## α-AlF3(01-12) at the hexacoordinated surface site, ligand transfer F* + CCl4 → Cl* + CFCl3, which hands Cl to a top Al atom (originally bonded to 6 F), surface area of 1.92 nm² per cell
r2SCAN+rVV10 results
remark: this method missed its lab check on barriers; a higher saddle may lie on the way; the barrier may be largely the molecule's release from another site; the saddle may be that of another motion
activation barrier (from the adsorbed state): 0.85 eV
transition-state energy (relative to the separated reactants): 0.15 eV
reverse barrier (from an intermediate): 0.89 eV
overall barrier (largest rise from any state to a later one, desorption included): 0.85 eV

## α-cristobalite SiO2(101) with 4.9 single Si-OH groups per nm², etch step (*O)3Si(OH) + HF(g) + H2O(g) → (*O)2SiF(OH) + *OH + H2O(g) (HF breaking the Si-O back bond, with H2O as the proton's relay), surface area of 1.63 nm² per cell
rev-vdW-DF2//r2SCAN+rVV10 results
remark: r2SCAN+rVV10 missed its lab check on barriers
activation barrier (from the adsorbed state): 1.12 eV
transition-state energy (relative to the separated reactants): -0.16 eV
reverse barrier (from the adsorbed products): 0.22 eV